Simulation summary

## surface-fluorinated monoclinic HfO2(-111) (F areal density 18.3 nm⁻²), one impact of a neutral 25 eV Ar atom, incident at 30° from the normal, on a line that passes 1.02 Å from F 1.2 Å above the top and 1.97 Å from F 1.0 Å above the top, slab at 0 K, depths below the host's highest atom, negative above it
r2SCAN molecular dynamics results
remark: the total energy wasn't well conserved; one trajectory, not a mean
rise in potential energy 33.1 fs into the simulation: 5.69 eV
rise in potential energy 43.4 fs into the simulation: 11.05 eV
rise in potential energy 79.5 fs into the simulation: 9.41 eV
rise in potential energy 95.4 fs into the simulation: 11.88 eV
rise in potential energy 112 fs into the simulation: 14.57 eV
rise in potential energy 145.5 fs into the simulation: 12.29 eV